HSE06 hybrid DFT predicts that an O vacancy near the interface of SiO₂ on the (0001) and (000-1) faces of 4H-SiC (2.5 Å from the C-face 4H-SiC (0001̄) interface (interface 2) into the amorphous SiO₂, bonded to 2 Si) (remark: one site in one model) has an integrated spin density in charge state +2 of 0.00 Bohr magnetons and a shortest Si-Si distance across the vacancy in charge state +2 of 5.12 Å.